According to r2SCAN+rVV10, CaGa2I6 (space group R3) has a mass density of 4.37 g/cc, an E_compound − E_competing phases of -17 meV per atom and a cohesive energy (E_coh) of 2.85 eV atom⁻¹.
At the r2SCAN+rVV10 level, the (102) surface plane of AgCuCdSiTe4 (space group I-4, No. 82) shows a γ_surf of 0.46 J m-2.